Computed values

Formula, System, Theory, Remark, Shortest Ir–Ir bond length [Å], Longest Ir–Ir bond [Å], Surface–adsorbate Ir–Al bond length [Å]
bare (111)-oriented iridium surface, "surface Ir atom (bonded to 9 Ir, and to Al of the adsorbate; level with the adsorbate-free surface's top heavy atom; one of 2 alike) beside the adsorbed product of the step AlMe2(OiPr) → AlMe(OiPr)* + Me*, coverage 0.98 per nm²", r2SCAN+rVV10, the product may have lower forms, 2.68, 2.79, 2.54